Computed values

tetragonal Ge1 Si7 (P-4m2, #115) (+3% (001) biaxial strain) was studied in GFN1-xTB (tight binding), where its cell volume per atom equals 23 Å³/atom.